First-principles data

bare cubic TaN(100), distorted, surface N atom (bonded to 4 Ta, and to Si of the adsorbate; 0.4 Å above the adsorbate-free surface's top heavy atom) beside reacted SiMe3(OMe) (split into C3H9Si (on N) and CH3O (on Ta)), coverage 0.65 per nm² by r²SCAN+rVV10 (remark: the thin slab distorts; the surface is metastable, as it has a lower form; other products may be lower) => smallest bond length d(N–Ta) 2.20 Å, length of the longest nitrogen–tantalum bond 2.37 Å, substrate–adsorbate bond distance d(N–Si) 1.77 Å